[HISS] normal C–C bond with one extra N close to the SiO2/4H-SiC interface on the polar faces (model 4), 1.1 Å deep in 4H-SiC, interface 1, Si-face (0001) 4H-SiC/SiO2 (remark: one site in one model; the passivant doesn't stay bonded at the defect; the defect moves or rebonds away from this site; includes a wider rearrangement of the stack; the same calculation in HSE06 missed its lab check): transition level above valence band of 4H-SiC (+1/0) = 1.73 eV, transition level above valence band of 4H-SiC (0/-1) = 3.36 eV